Calculated properties

clean Cu(111), surface Cu atom (bonded to 9 Cu, and to I of the adsorbate; level with the adsorbate-free surface's top heavy atom; one of 6 alike) beside reacted BI3 (split into BI (on Cu) and 2 × I (on Cu)), at a coverage of 1.14/nm²; r2SCAN+rVV10 (remark: other products may be lower); length of the shortest copper–copper bond: 2.48 Å; longest Cu–Cu bond: 2.59 Å; Cu–I bond length to the adsorbate: 2.65 Å